First-principles data

Calculations on Al2RuFeO6 [C2/m] with PBE yield a net spin moment of 0.28 μB/atom.
With PBE, we obtain for RuFeNiAl [F-43m] (+1.6% uniaxial strain along [111]) a net spin moment of 1.03 μB/atom.